DFT results

Crystal	Case	Functional	Remark	log10 of the attempt frequency for reaction from the adsorbed state in s⁻¹ at 400 °C	log10 of the rate constant from the adsorbed state in s⁻¹ at 400 °C
amorphous SiO2 with 4.1 OH per nm²	reaction MoF6 → MoF5* + F* at a full inhibitor layer of acetic acid (bound by AcOH + OH* → C2H3O2* + H2O; 3.4 per nm²), less one molecule per cell,, 1.45 nm² cell, gas at 10 Pa	transition-state theory on r2SCAN+rVV10	not checked against measurements; an unconfirmed saddle; one patch of a glass that a learned potential made; the slab has a lower form; with estimated vibrations	13.2	3.8